Relaxed structures from a DFT study of these cases:
- F on N's site with added H near the interface of Al2O3 on GaN(0001)
- F on N's site near the interface of Al2O3 on GaN(0001)

They can include metastable forms and reference structures, such as a clean host or a free molecule. Learned potentials proposed many of the starting structures, and made any amorphous part.

A periodic cell (Al52FGa75H5N74O79, charge +3), relaxed in r2SCAN:
286
Lattice="11.4785 0 0 -0.4415 11.47 0 -0.3313 -0.3754 23.6772" pbc="T T T"
N 7.856 5.5 0.041
N 0.794 10.088 0.047
N 8.735 2.461 0.114
N 2.522 4.008 0.067
N 10.949 4.787 0.144
N 6.536 0.173 0.231
N 0.332 1.689 0.192
N 4.746 6.268 0.18
N 6.959 8.558 0.154
N 3.898 9.361 0.197
N 1.679 7.061 0.264
N 10.041 7.836 0.302
N 9.155 10.897 0.29
Ga 5.157 1.484 0.661
Ga 2.155 2.198 0.688
Ga 7.35 3.74 0.671
Ga 4.309 4.464 0.738
Ga 2.543 10.63 0.741
Ga 8.294 0.734 0.848
Ga 10.469 3.005 0.77
Ga 1.226 5.241 0.801
Ga 9.567 6.007 0.804
Ga 6.556 6.754 0.77
Ga 3.476 7.571 0.824
Ga 0.339 8.357 0.837
Ga 5.666 9.83 0.821
Ga 10.965 11.34 0.797
Ga 8.679 9.092 0.882
N 5.183 1.439 2.661
N 2.108 2.198 2.668
N 10.497 2.967 2.725
N 7.393 3.728 2.678
N 4.306 4.484 2.71
N 6.531 6.787 2.736
N 2.539 10.622 2.711
N 10.949 11.374 2.744
N 8.284 0.69 2.78
N 1.226 5.26 2.757
N 9.605 6.013 2.759
N 3.433 7.559 2.773
N 0.351 8.326 2.784
N 8.717 9.092 2.811
N 5.648 9.853 2.763
Ga 3.432 0.936 3.326
Ga 0.351 1.696 3.346
Ga 5.64 3.209 3.319
Ga 2.552 3.966 3.339
Ga 4.768 6.263 3.337
Ga 6.505 0.184 3.356
Ga 8.72 2.481 3.361
Ga 10.931 4.744 3.366
Ga 7.835 5.494 3.354
Ga 1.67 7.04 3.386
Ga 10.045 7.801 3.373
Ga 6.953 8.567 3.398
Ga 3.871 9.362 3.353
Ga 0.794 10.117 3.384
Ga 9.174 10.883 3.389
N 6.516 0.175 5.316
N 3.424 0.927 5.3
N 0.344 1.687 5.318
N 8.732 2.459 5.33
N 5.643 3.214 5.293
N 2.546 3.964 5.315
N 10.927 4.736 5.338
N 7.846 5.506 5.32
N 4.769 6.274 5.307
N 10.046 7.799 5.34
N 3.872 9.357 5.32
N 0.781 10.108 5.343
N 1.662 7.032 5.384
N 6.962 8.58 5.355
N 9.178 10.871 5.351
Ga 5.187 1.439 5.931
Ga 7.402 3.727 5.942
Ga 4.321 4.485 5.905
Ga 1.212 5.21 5.917
Ga 6.537 6.787 5.941
Ga 3.47 7.567 5.885
Ga 0.312 8.338 5.924
Ga 5.64 9.869 5.948
Ga 2.546 10.624 5.948
Ga 11.38 -0.087 5.972
Ga 8.282 0.672 5.95
Ga 2.102 2.181 5.953
Ga 10.496 2.946 5.958
Ga 9.602 6.015 5.952
Ga 8.734 9.087 5.967
N -0.082 -0.112 7.945
N 8.287 0.652 7.918
N 5.174 1.437 7.891
N 2.093 2.182 7.934
N 10.51 2.938 7.936
N 7.41 3.728 7.909
N 4.316 4.501 7.868
N 9.604 6.015 7.926
N 6.541 6.805 7.905
N 3.45 7.565 7.889
N 0.329 8.31 7.941
N 8.763 9.073 7.941
N 5.632 9.873 7.913
N 2.532 10.612 7.915
N 1.206 5.221 7.959
Ga 1.677 7.029 8.158
Ga 8.728 2.433 8.526
Ga 5.634 3.213 8.493
Ga 2.588 3.951 8.504
Ga 7.836 5.512 8.549
Ga 4.78 6.276 8.468
Ga 6.971 8.608 8.514
Ga 3.868 9.365 8.51
Ga 6.508 0.198 8.552
Ga 3.43 0.916 8.555
Ga 0.338 1.655 8.596
Ga 10.878 4.726 8.55
Ga 10.05 7.773 8.578
Ga 0.793 10.088 8.572
Ga 9.184 10.869 8.568
N 5.617 3.236 10.432
N 4.784 6.3 10.41
N 6.474 0.26 10.519
N 3.405 0.896 10.523
N 8.726 2.432 10.472
N 2.616 3.959 10.483
N 10.846 4.724 10.548
N 7.818 5.515 10.531
N 6.972 8.657 10.465
N 3.846 9.375 10.465
N 9.209 10.869 10.528
N 0.331 1.619 10.606
N 10.077 7.729 10.58
N 0.814 10.017 10.562
F 1.674 6.966 10.694
Ga 7.381 3.693 11.041
Ga 1.157 4.972 11.025
Ga 10.44 2.878 11.149
Ga 4.389 4.536 11.078
Ga 6.548 6.85 11.093
Ga 8.733 9.118 11.116
Ga 5.647 9.952 11.093
Ga 8.269 0.663 11.192
Ga 5.124 1.519 11.188
Ga 2.12 2.153 11.158
Ga 3.746 7.658 11.154
Ga 2.548 10.608 11.212
Ga 9.518 5.988 11.308
Ga 0.196 8.404 11.294
Ga -0.54 11.283 11.292
H 8.327 0.577 12.725
O 1.109 4.928 12.839
O 7.296 3.32 12.856
O 4.829 4.792 12.896
O 6.573 7.388 12.856
O 3.858 7.509 12.939
O 9.065 8.949 12.946
O 5.268 10.019 12.889
O 4.661 1.989 12.97
O 1.827 2.349 12.979
O 10.387 2.957 13.083
O 0.628 7.766 13.123
O -0.283 10.609 13.078
O 2.503 10.738 13.081
O 9.093 6.153 13.156
Al 8.123 7.652 13.721
H 1.048 8.48 13.678
Al 5.614 3.313 13.76
Al 0.532 3.437 13.79
Al 8.699 2.912 13.906
Al 4.113 6.04 13.939
Al 5.301 8.435 13.869
Al 0.95 6.194 14.023
Al 4.094 10.939 14.009
Al 10.35 9.346 14.233
Al 1.11 11.101 14.316
Al 2.971 2.329 14.385
O 8.639 1.351 14.775
O 2.524 6.102 14.777
O -0.244 5.197 14.876
O 6.952 8.661 14.867
O 5.545 0.527 15.012
O 4.151 3.603 14.976
Al 9.39 5.752 14.955
O 4.263 9.461 15.014
O 3.1 0.648 15.123
O 5.098 6.885 15.086
O 9.654 7.706 15.089
O 0.648 9.478 15.136
O 0.414 0.714 15.204
O 6.675 3.009 15.217
O 8.965 4.055 15.162
O 1.461 3.042 15.276
O 9.343 10.351 15.306
Al 10.131 0.598 15.435
Al 7.021 1.213 15.629
O 7.557 6.006 15.623
Al 7.871 9.691 16.011
Al 6.499 7.34 16.167
Al 7.455 4.272 16.274
Al 4.523 0.866 16.532
Al 2.518 6.531 16.502
Al 0.702 2.051 16.647
O 7.188 11.14 16.613
Al 4.328 3.964 16.722
Al -0.089 5.199 16.697
O 0.774 6.74 16.713
Al 4.103 9.214 16.716
O 10.364 1.65 16.801
O 2.659 8.242 16.796
O 9.765 5.88 16.916
Al 0.938 8.878 16.855
Al 9.569 7.648 17.074
O 7.927 8.293 17.096
O 6.145 1.518 17.231
O 3.788 2.37 17.262
O 5.911 4.567 17.339
O 3.195 5.206 17.413
O 5.337 8.08 17.375
O 10.712 8.945 17.413
O 0.238 3.691 17.484
O 4.01 10.802 17.495
O 8.51 3.887 17.749
Al 9.496 2.495 18.048
Al 7.101 0.427 18.135
O 1.538 1.397 18.105
O 1.515 9.798 18.413
Al 9.047 5.395 18.716
O 8.498 1.209 18.756
Al 3.303 2.321 18.978
O 9.661 7.221 18.98
Al 5.068 7.697 19.096
Al 10.291 9.381 19.106
Al 1.558 -0.044 19.16
Al 5.882 4.654 19.193
O 5.91 10.83 19.301
O -0.621 11.081 19.275
Al 0.335 3.52 19.371
O 2.163 3.679 19.402
O 10.72 5.002 19.378
Al 2.921 5.336 19.396
O 4.636 6.024 19.401
O 1.642 6.653 19.394
O 3.734 8.834 19.416
O 8.691 10.157 19.355
Al 4.106 10.667 19.414
O 10.568 2.261 19.452
O 3.391 0.596 19.599
O 4.819 3.27 19.647
Al 1.927 8.458 19.645
Al 9.882 0.55 19.69
O 7.523 5.22 19.703
Al -0.226 6.691 19.833
O 6.504 8.122 19.944
Al 7.128 9.712 19.884
O 0.087 8.513 20.066
O 1.582 -0.303 21.118
O 6.735 2.09 21.328
O 0.52 3.659 21.298
O 3.03 5.173 21.306
O 3.967 10.619 21.343
O 9.343 0.657 21.414
O 3.406 2.291 21.542
Al 5.241 2.94 21.55
O 5.792 4.777 21.526
O 2.024 8.629 21.466
O 8.96 3.87 21.577
O 10.757 6.317 21.552
O 7.254 9.773 21.649
Al 3.15 0.46 21.68
Al 7.591 5.14 21.656
O 8.013 6.928 21.729
O 4.825 7.648 21.734
Al 2.229 3.655 21.841
O 10.031 9.274 21.751
Al 0.472 9.593 21.779
Al 8.343 2.146 21.906
Al 10.598 4.523 21.95
Al 6.63 8.084 21.893
Al 4.473 5.905 21.998
Al 3.648 8.997 22.02
Al 8.775 10.498 22.148
Al 9.617 7.538 22.153
H -0.028 1.292 22.847
H 6.244 -0.234 22.887
H 1.352 6.714 22.92
N 5.26 2.865 23.645
N 3.085 0.513 23.65

A periodic cell (Al52FGa75H5N74O79, charge +3), relaxed in r2SCAN:
286
Lattice="11.4785 0 0 -0.4415 11.47 0 -0.3313 -0.3754 23.6772" pbc="T T T"
N 7.859 5.5 0.035
N 0.796 10.091 0.043
N 8.739 2.462 0.109
N 2.526 4.01 0.08
N 10.954 4.789 0.138
N 6.541 0.177 0.228
N 0.338 1.691 0.188
N 4.75 6.268 0.173
N 6.964 8.559 0.15
N 3.905 9.367 0.191
N 1.684 7.064 0.259
N 10.045 7.837 0.297
N 9.158 10.895 0.288
Ga 5.162 1.486 0.659
Ga 2.159 2.197 0.69
Ga 7.356 3.74 0.662
Ga 4.316 4.468 0.738
Ga 2.547 10.632 0.734
Ga 8.3 0.737 0.843
Ga 10.474 3.006 0.76
Ga 1.227 5.245 0.798
Ga 9.572 6.008 0.793
Ga 6.56 6.755 0.759
Ga 3.482 7.577 0.81
Ga 0.342 8.361 0.828
Ga 5.672 9.834 0.814
Ga 10.968 11.343 0.79
Ga 8.683 9.092 0.877
N 5.188 1.443 2.66
N 2.115 2.203 2.671
N 10.505 2.969 2.719
N 7.403 3.73 2.671
N 4.315 4.49 2.711
N 9.612 6.017 2.749
N 6.54 6.792 2.726
N 2.544 10.629 2.707
N 10.956 11.381 2.74
N 8.291 0.695 2.778
N 1.232 5.266 2.755
N 3.441 7.568 2.761
N 0.356 8.334 2.776
N 8.726 9.098 2.806
N 5.654 9.86 2.758
Ga 3.438 0.941 3.325
Ga 0.357 1.7 3.344
Ga 5.651 3.211 3.309
Ga 2.559 3.972 3.332
Ga 7.843 5.497 3.342
Ga 4.776 6.274 3.32
Ga 3.876 9.37 3.343
Ga 6.512 0.19 3.35
Ga 8.73 2.485 3.355
Ga 10.934 4.746 3.356
Ga 1.677 7.05 3.371
Ga 10.052 7.804 3.361
Ga 6.96 8.573 3.385
Ga 0.799 10.124 3.378
Ga 9.182 10.889 3.383
N 6.523 0.186 5.313
N 3.429 0.936 5.304
N 0.356 1.694 5.322
N 8.748 2.466 5.326
N 5.659 3.216 5.284
N 2.557 3.976 5.316
N 10.932 4.737 5.328
N 7.857 5.51 5.308
N 4.782 6.291 5.289
N 10.054 7.802 5.327
N 6.972 8.59 5.341
N 3.875 9.37 5.314
N 0.788 10.119 5.338
N 9.192 10.88 5.347
N 1.67 7.048 5.367
Ga 8.293 0.68 5.942
Ga 5.192 1.446 5.929
Ga 7.417 3.732 5.933
Ga 4.346 4.5 5.871
Ga 1.213 5.23 5.887
Ga 9.611 6.02 5.942
Ga 6.553 6.796 5.921
Ga 3.478 7.577 5.867
Ga 0.316 8.348 5.91
Ga 5.649 9.877 5.931
Ga 11.391 -0.079 5.977
Ga 2.11 2.193 5.951
Ga 10.51 2.951 5.962
Ga 8.746 9.093 5.952
Ga 2.548 10.633 5.95
N 4.355 4.526 7.827
N 8.297 0.661 7.909
N 5.17 1.448 7.898
N 7.428 3.731 7.9
N 1.203 5.252 7.924
N 9.619 6.014 7.913
N 6.567 6.816 7.881
N 3.46 7.575 7.875
N 0.332 8.321 7.92
N 8.777 9.081 7.919
N 5.64 9.881 7.894
N 2.53 10.627 7.926
N -0.065 -0.099 7.959
N 2.106 2.222 7.956
N 10.533 2.938 7.951
Ga 1.681 7.053 8.14
Ga 2.608 4.026 8.397
Ga 4.809 6.299 8.44
Ga 6.517 0.203 8.533
Ga 8.743 2.437 8.527
Ga 5.65 3.227 8.478
Ga 7.853 5.517 8.538
Ga 6.986 8.619 8.489
Ga 3.879 9.375 8.489
Ga 3.421 0.934 8.561
Ga 0.362 1.662 8.618
Ga 10.891 4.733 8.551
Ga 10.059 7.775 8.572
Ga 0.792 10.078 8.591
Ga 9.191 10.871 8.553
N 5.632 3.246 10.417
N 2.718 4.203 10.388
N 4.843 6.344 10.379
N 6.979 8.672 10.434
N 3.866 9.359 10.443
N 6.479 0.258 10.489
N 3.399 0.876 10.55
N 8.745 2.429 10.475
N 10.87 4.714 10.55
N 7.834 5.515 10.516
N 10.072 7.722 10.545
N 9.184 10.852 10.509
H 2.737 3.201 10.556
N 0.802 9.966 10.578
N 0.309 1.565 10.667
F 1.718 6.937 10.719
Ga 7.406 3.696 11.044
Ga 4.512 4.618 11.086
Ga 1.158 5.008 11.066
Ga 6.588 6.879 11.073
Ga 3.751 7.645 11.135
Ga 8.732 9.094 11.1
Ga 5.662 9.954 11.077
Ga 8.268 0.658 11.183
Ga 5.16 1.519 11.181
Ga 10.445 2.886 11.186
Ga 2.555 10.511 11.209
Ga 9.527 6 11.314
Ga 10.881 11.195 11.31
Ga 0.147 8.378 11.416
Ga 1.99 1.641 11.51
H 8.312 0.563 12.713
O 6.571 7.415 12.83
O 4.779 1.917 12.943
O 7.309 3.344 12.857
O 4.806 4.786 12.92
O 1.136 5.018 12.861
O 3.848 7.507 12.914
O 9.087 8.932 12.915
O 5.259 10.024 12.866
O 1.846 2.469 13.086
O 10.392 3.01 13.097
O 9.036 6.127 13.148
O -0.257 10.633 13.082
O 2.502 10.872 13.053
O 0.256 7.807 13.173
Al 8.126 7.668 13.696
Al 5.61 3.285 13.762
Al 8.695 2.912 13.918
Al 0.469 3.614 13.875
Al 4.063 6.056 13.948
Al 5.291 8.438 13.856
Al 0.876 6.366 14.001
Al 4.114 10.979 13.978
Al 10.523 9.182 14.17
Al 1.109 11.089 14.352
Al 2.856 2.388 14.598
O 8.657 1.328 14.743
O -0.259 5.199 14.841
O 2.469 6.167 14.771
O 6.958 8.657 14.854
O 5.558 0.504 15.029
O 4.138 3.6 14.992
Al 9.347 5.748 14.952
O 4.226 9.472 14.98
O 5.093 6.901 15.06
O 9.653 7.647 15.098
O 3.085 0.685 15.17
O 0.418 0.766 15.176
O 6.685 2.988 15.215
O 8.98 4.035 15.19
O 0.676 9.568 15.234
O 9.418 10.264 15.229
Al 10.138 0.519 15.395
O 1.379 3.121 15.374
Al 7.047 1.186 15.622
O 7.53 5.971 15.629
Al 7.94 9.667 15.972
Al 6.505 7.34 16.152
Al 7.459 4.247 16.298
Al 4.543 0.847 16.54
Al 2.457 6.519 16.515
O 7.261 11.127 16.59
Al 0.624 1.997 16.673
Al 4.343 3.971 16.741
Al -0.135 5.129 16.677
Al 4.08 9.193 16.683
O 10.325 1.507 16.83
O 0.74 6.628 16.774
O 2.62 8.232 16.835
O 9.737 5.85 16.934
Al 0.956 9.005 16.902
Al 9.597 7.627 17.074
O 7.949 8.278 17.079
O 6.165 1.479 17.229
O 3.798 2.365 17.254
O 5.92 4.548 17.357
O 3.205 5.209 17.405
O 5.329 8.076 17.355
O 10.732 8.93 17.441
O 0.059 3.607 17.507
O 3.998 10.777 17.483
O 8.508 3.852 17.768
Al 9.538 2.48 18.047
Al 7.144 0.397 18.12
O 1.525 1.39 18.11
O 1.538 9.832 18.458
Al 9.05 5.376 18.717
O 8.499 1.213 18.778
Al 3.288 2.321 18.965
O 9.675 7.216 18.991
Al 5.068 7.692 19.076
Al 10.278 9.353 19.129
Al 1.546 -0.03 19.198
Al 5.882 4.651 19.208
O 5.911 10.813 19.276
O -0.624 11.055 19.306
Al 0.315 3.5 19.398
O 2.138 3.682 19.358
O 10.713 4.986 19.419
Al 2.921 5.328 19.39
O 4.636 6.022 19.404
O 1.654 6.649 19.416
O 3.741 8.826 19.429
O 8.681 10.146 19.353
Al 4.102 10.663 19.395
O 10.573 2.226 19.49
O 3.393 0.605 19.599
O 4.799 3.275 19.645
Al 9.873 0.53 19.697
O 7.526 5.216 19.706
Al 1.938 8.451 19.656
Al -0.212 6.683 19.832
O 6.502 8.107 19.937
Al 7.119 9.699 19.878
O 0.1 8.508 20.077
O 1.585 -0.289 21.134
O 6.73 2.093 21.332
O 0.53 3.648 21.312
O 3.034 5.155 21.303
O 3.975 10.626 21.336
O 9.332 0.645 21.421
O 3.403 2.294 21.549
Al 5.235 2.94 21.545
O 5.794 4.774 21.517
O 2.032 8.639 21.475
O 8.962 3.866 21.578
Al 7.596 5.136 21.649
O 10.772 6.321 21.561
O 7.246 9.765 21.645
Al 3.16 0.464 21.68
O 8.018 6.925 21.727
O 4.829 7.646 21.74
O 10.027 9.272 21.744
Al 0.475 9.594 21.774
Al 8.343 2.142 21.896
Al 2.232 3.652 21.863
Al 10.602 4.525 21.938
Al 6.631 8.075 21.887
Al 4.474 5.902 21.987
Al 3.659 9.003 22.011
Al 9.622 7.535 22.148
Al 8.767 10.489 22.146
H -0.016 1.293 22.843
H 6.248 -0.228 22.884
H 1.35 6.715 22.915
N 5.262 2.867 23.646
N 3.092 0.516 23.652

A periodic cell (Al52FGa75H5N74O79, charge +2, net moment 1 μB), relaxed in r2SCAN:
286
Lattice="11.4785 0 0 -0.4415 11.47 0 -0.3313 -0.3754 23.6772" pbc="T T T"
N 7.86 5.499 0.035
N 0.799 10.092 0.041
N 8.738 2.46 0.111
N 2.526 4.008 0.085
N 10.956 4.787 0.134
N 6.539 0.175 0.234
N 0.337 1.69 0.191
N 4.753 6.267 0.165
N 6.964 8.558 0.153
N 3.907 9.366 0.195
N 1.685 7.063 0.258
N 10.049 7.836 0.292
N 9.158 10.894 0.287
Ga 5.162 1.488 0.672
Ga 2.159 2.195 0.699
Ga 7.354 3.74 0.673
Ga 4.317 4.468 0.744
Ga 2.548 10.631 0.744
Ga 8.299 0.734 0.85
Ga 10.472 3.006 0.767
Ga 1.227 5.244 0.805
Ga 9.572 6.007 0.797
Ga 6.558 6.753 0.769
Ga 3.484 7.573 0.817
Ga 0.344 8.36 0.832
Ga 5.672 9.832 0.828
Ga 10.968 11.341 0.797
Ga 8.685 9.089 0.881
N 5.181 1.443 2.668
N 2.107 2.198 2.673
N 10.493 2.967 2.722
N 7.391 3.729 2.679
N 4.306 4.489 2.712
N 9.601 6.015 2.749
N 6.527 6.788 2.734
N 2.538 10.623 2.711
N 10.947 11.375 2.742
N 8.281 0.691 2.78
N 1.222 5.261 2.754
N 3.433 7.562 2.762
N 0.348 8.33 2.775
N 8.715 9.093 2.807
N 5.645 9.856 2.767
Ga 3.43 0.936 3.337
Ga 5.636 3.213 3.33
Ga 2.55 3.969 3.344
Ga 4.762 6.269 3.347
Ga 6.502 0.186 3.365
Ga 0.348 1.697 3.351
Ga 8.717 2.482 3.367
Ga 10.926 4.746 3.367
Ga 7.832 5.497 3.358
Ga 1.667 7.043 3.386
Ga 10.044 7.802 3.373
Ga 6.95 8.569 3.403
Ga 3.867 9.36 3.362
Ga 0.792 10.118 3.388
Ga 9.171 10.884 3.393
N 6.505 0.178 5.322
N 3.418 0.928 5.307
N 0.336 1.688 5.318
N 8.721 2.46 5.332
N 5.632 3.218 5.302
N 2.54 3.966 5.313
N 10.914 4.737 5.329
N 7.834 5.511 5.321
N 4.754 6.282 5.313
N 10.035 7.801 5.331
N 3.86 9.357 5.326
N 0.774 10.111 5.339
N 1.65 7.035 5.362
N 6.951 8.584 5.355
N 9.169 10.876 5.35
Ga 5.177 1.442 5.948
Ga 4.311 4.494 5.92
Ga 1.202 5.217 5.92
Ga 6.522 6.792 5.95
Ga 3.442 7.568 5.91
Ga 0.305 8.336 5.93
Ga 11.373 -0.088 5.979
Ga 8.27 0.672 5.963
Ga 2.095 2.185 5.961
Ga 10.488 2.95 5.962
Ga 7.392 3.731 5.952
Ga 9.593 6.019 5.956
Ga 8.726 9.088 5.971
Ga 5.627 9.871 5.961
Ga 2.535 10.625 5.965
N -0.094 -0.112 7.945
N 8.266 0.653 7.929
N 5.16 1.444 7.908
N 2.084 2.185 7.938
N 10.494 2.934 7.932
N 7.394 3.733 7.916
N 4.304 4.514 7.882
N 1.185 5.212 7.918
N 9.589 6.017 7.922
N 6.521 6.813 7.908
N 3.411 7.57 7.902
N 0.305 8.316 7.909
N 8.746 9.081 7.933
N 5.617 9.88 7.922
N 2.518 10.619 7.929
Ga 1.63 7.023 8.24
Ga 8.714 2.435 8.532
Ga 5.618 3.223 8.511
Ga 2.565 3.965 8.505
Ga 4.756 6.3 8.493
Ga 6.96 8.615 8.523
Ga 3.854 9.368 8.537
Ga 6.487 0.202 8.583
Ga 3.414 0.921 8.577
Ga 0.326 1.655 8.598
Ga 10.865 4.724 8.553
Ga 7.822 5.523 8.555
Ga 10.037 7.781 8.588
Ga 0.774 10.075 8.586
Ga 9.172 10.87 8.576
F 1.186 6.822 10.295
N 4.763 6.355 10.434
N 8.707 2.431 10.475
N 5.599 3.253 10.456
N 2.594 3.981 10.48
N 10.807 4.692 10.546
N 7.794 5.527 10.529
N 6.968 8.667 10.466
N 3.871 9.401 10.486
N 9.197 10.879 10.532
N 6.448 0.272 10.562
N 3.386 0.914 10.554
N 0.321 1.619 10.601
N 10.033 7.751 10.558
N 0.796 9.998 10.562
Ga 7.378 3.708 11.037
Ga 1.119 4.99 11.027
Ga 10.43 2.874 11.141
Ga 4.367 4.585 11.069
Ga 6.517 6.87 11.094
Ga 3.512 7.635 11.111
Ga 8.732 9.116 11.115
Ga 5.641 9.934 11.102
Ga 8.259 0.664 11.196
Ga 5.09 1.55 11.223
Ga 2.094 2.184 11.158
Ga 2.531 10.596 11.207
Ga 9.509 6.006 11.29
Ga -0.535 11.275 11.29
Ga 0.183 8.366 11.361
H 8.341 0.604 12.729
O 1.125 5.022 12.841
O 7.338 3.323 12.865
O 4.91 4.869 12.855
O 6.603 7.376 12.864
O 9.097 8.944 12.936
O 5.334 9.937 12.919
O 4.611 2.134 13.039
O 1.832 2.441 12.977
O 3.882 7.504 13.045
O 10.422 2.978 13.077
O -0.226 10.662 13.067
O 2.575 10.754 13.093
O 9.064 6.111 13.152
O 0.272 7.825 13.166
H 3.152 7.965 13.493
Al 5.688 3.405 13.723
Al 8.18 7.646 13.699
Al 0.55 3.538 13.808
Al 8.768 2.885 13.876
Al 5.419 8.359 13.916
Al 0.832 6.341 13.977
Al 4.161 10.832 13.994
Al 10.564 9.21 14.132
Al 4.096 5.79 14.157
Al 3.017 2.41 14.34
Al 1.145 11.142 14.294
O 8.663 1.335 14.761
O -0.262 5.179 14.846
O 2.437 6.251 14.777
O 7.006 8.609 14.892
O 5.573 0.462 14.964
O 4.117 3.955 14.95
Al 9.36 5.712 14.95
O 4.264 9.364 15.014
O 3.118 0.75 15.136
O 0.439 0.794 15.132
O 5.136 6.822 15.116
O 9.688 7.631 15.104
O 6.596 2.998 15.239
O 8.96 3.998 15.173
O 0.722 9.626 15.225
O 9.456 10.265 15.231
O 1.502 3.114 15.293
Al 10.169 0.523 15.381
Al 7.04 1.171 15.588
O 7.56 5.944 15.642
Al 7.992 9.641 15.984
Al 6.548 7.301 16.203
Al 7.463 4.223 16.3
Al 4.53 0.855 16.477
Al 2.405 6.54 16.542
Al 0.712 2.011 16.593
O 7.265 11.092 16.565
Al 4.359 4.048 16.74
Al -0.134 5.101 16.665
Al 4.093 9.167 16.728
O 10.387 1.499 16.814
O 0.71 6.595 16.845
O 9.736 5.818 16.936
O 2.597 8.249 16.86
Al 0.976 9.11 16.9
Al 9.658 7.606 17.06
O 7.999 8.255 17.102
O 6.167 1.442 17.191
O 3.847 2.419 17.185
O 5.942 4.579 17.382
O 3.214 5.261 17.427
O 5.355 8.062 17.382
O 10.76 8.947 17.433
O 0.112 3.586 17.473
O 3.996 10.786 17.454
O 8.522 3.822 17.764
Al 9.57 2.456 18.014
Al 7.158 0.375 18.084
O 1.586 1.399 18.072
O 1.56 9.872 18.471
O 8.519 1.191 18.739
Al 9.07 5.359 18.702
Al 3.297 2.326 18.892
O 9.713 7.212 18.977
Al 5.081 7.69 19.102
Al 10.294 9.354 19.121
Al 1.561 0.001 19.201
Al 5.897 4.651 19.231
O 2.156 3.682 19.339
O 5.921 10.809 19.259
O -0.609 11.064 19.297
Al 0.336 3.494 19.374
O 10.739 4.977 19.395
Al 2.932 5.332 19.396
O 4.649 6.024 19.435
O 1.678 6.659 19.438
O 3.754 8.839 19.406
O 8.697 10.142 19.359
Al 4.109 10.681 19.381
O 10.591 2.221 19.471
O 3.415 0.63 19.588
O 4.803 3.272 19.634
Al 9.882 0.53 19.688
O 7.551 5.213 19.707
Al 1.949 8.465 19.651
Al -0.189 6.678 19.816
O 6.519 8.108 19.948
Al 7.13 9.703 19.879
O 0.117 8.516 20.071
O 1.596 -0.269 21.131
O 6.736 2.094 21.327
O 0.544 3.643 21.3
O 3.042 5.147 21.306
O 3.982 10.634 21.327
O 9.337 0.648 21.413
Al 5.236 2.935 21.543
O 5.807 4.772 21.505
O 10.779 6.315 21.545
O 2.046 8.659 21.468
O 3.418 2.297 21.57
O 8.974 3.862 21.578
O 7.251 9.773 21.646
Al 3.172 0.474 21.687
Al 7.611 5.136 21.653
O 8.027 6.927 21.73
O 4.832 7.653 21.733
O 10.037 9.274 21.739
Al 0.485 9.606 21.771
Al 8.346 2.142 21.901
Al 2.24 3.646 21.872
Al 10.616 4.519 21.934
Al 6.64 8.08 21.895
Al 4.482 5.903 21.979
Al 3.668 9.014 22.02
Al 9.635 7.533 22.142
Al 8.776 10.492 22.146
H -0.017 1.293 22.847
H 6.245 -0.231 22.89
H 1.352 6.711 22.914
N 5.266 2.868 23.648
N 3.094 0.514 23.657
